half-Heusler ScRhTe; DFT-LDA; ΔH_f: -1.14 eV atom⁻¹
rhombohedral AuCoO2 (R-3m, No. 166); RPA@r²SCAN; ΔH_f: -0.81 eV atom⁻¹
triclinic Cd2N2Se3S3 (P1, No. 1); rVV10; ΔH_f: 0.15 eV atom⁻¹
orthorhombic Au2GeSe3 (Imm2, No. 44); HSE06 hybrid DFT; ΔH_f: -0.07 eV atom⁻¹
monoclinic SrLi2SiSSe3 (Cm, No. 8); MACE-MPA-0 (machine-learned potential); ΔH_f: -1.25 eV atom⁻¹
rhombohedral CaBi2S4 (R-3m, No. 166); rVV10; ΔH_f: -1.02 eV atom⁻¹
monoclinic KNaLi2Be4P4 (C2/m, No. 12); r²SCAN+rVV10; ΔH_f: -0.59 eV atom⁻¹
orthorhombic Na2CdI4 (Cmmm, No. 65); r2SCAN meta-GGA; ΔH_f: -1.29 eV atom⁻¹
trigonal Be3Cd3SeTe5 (P3m1, No. 156); PET-MAD-S 1.6 (machine-learned potential); ΔH_f: -0.45 eV atom⁻¹
hexagonal Ti2MoCu6 (P6/mmm, No. 191); HSE06 hybrid DFT (remark: doubtful: it includes the strain energy of another functional's geometry); ΔH_f: 0.07 eV atom⁻¹
stannite Ag2CdSnS4; DFT (PBEsol); ΔH_f: -0.35 eV atom⁻¹; vs measured: Ag2CdSnS4 (phase not stated): formation enthalpy -383.3 kJ/mol, or -0.4966 eV/atom (298 K)
stannite-type Cu2CdSiTe4; PET-OMat-S (machine-learned potential); ΔH_f: -0.18 eV atom⁻¹
rhombohedral Rb3YCl6 (R-3, No. 148); r²SCAN+D3(BJ)-ATM; ΔH_f: -2.50 eV atom⁻¹
Ga4AlP5 (I-4m2); AM05; ΔH_f: -0.43 eV atom⁻¹
trigonal Hf2ReS3Te3 (P3m1, No. 156); HSE06 hybrid DFT (remark: doubtful: it includes the strain energy of another functional's geometry); ΔH_f: -0.84 eV atom⁻¹
orthorhombic InAsO4 (Cmcm, No. 63); TM; ΔH_f: -1.51 eV atom⁻¹; vs measured: InAsO4 (phase not stated): formation enthalpy -233.8 kcal/mol (298 K)
tetragonal Cs2KOI (P4/mmm, No. 123); SevenNet-l3i5 (machine-learned potential); ΔH_f: -1.27 eV atom⁻¹
tetragonal Zr4Ru (I4/m, No. 87); DFT (PBEsol); ΔH_f: -0.26 eV atom⁻¹
monoclinic Cd6Te5Se (Cm, No. 8); DFT (PBEsol); ΔH_f: -0.40 eV atom⁻¹
rhombohedral CdTiN2 (R-3m, No. 166); RPA@r²SCAN; ΔH_f: -0.63 eV atom⁻¹
Ba3As3P3N8O6 (P1); HSE06 hybrid DFT; ΔH_f: -1.27 eV atom⁻¹
cubic LiPdP (F-43m, No. 216); rMS-RPBEl; ΔH_f: -0.45 eV atom⁻¹
TiPdZn2 (F-43m); DFT (PBEsol); ΔH_f: -0.42 eV atom⁻¹
orthorhombic CoNiAgCu (Pmm2, No. 25); PET-OMat-S (machine-learned potential); ΔH_f: 0.27 eV atom⁻¹
monoclinic MgZn5CdTe7 (Cm, No. 8); r2SCAN meta-GGA; ΔH_f: -0.62 eV atom⁻¹
monoclinic ZrScRh10 (C2/m, No. 12); DFT (PBEsol); ΔH_f: -0.39 eV atom⁻¹
monoclinic WTi2S2Se4 (Cm, No. 8); r²SCAN+D3(BJ); ΔH_f: -1.05 eV atom⁻¹
In2GaBP4 (Pmm2); r²SCAN+SOC; ΔH_f: -0.22 eV atom⁻¹
Ca2Rh3Zn (R-3m); HSE06 hybrid DFT (remark: doubtful: it includes the strain energy of another functional's geometry); ΔH_f: -0.53 eV atom⁻¹
monoclinic Ag2Al2Se3Te (C2, No. 5); optB86b-vdW (remark: doubtful: it includes the strain energy of another functional's geometry); ΔH_f: -0.51 eV atom⁻¹
hexagonal CuAgBi (P63mc, No. 186); HSE06 hybrid DFT; ΔH_f: 0.17 eV atom⁻¹
monoclinic Cs2Ga2As2O (C2/m, No. 12); DFT (PBEsol); ΔH_f: -0.86 eV atom⁻¹